According to derived from the RPA on formation and cohesion (on PBEsol's orbitals), GeLi₄ [I4/m] has a formation energy per Li atom by the RPA of -0.40 eV.